Calculated properties

| compound | symmetry | method | Eg^dir − Eg (DD-r2SCANH) [eV] |
|---|---|---|---|
| NbThLuO6 | Imm2 | DD-r²SCANH with spin-orbit coupling | 0.19 |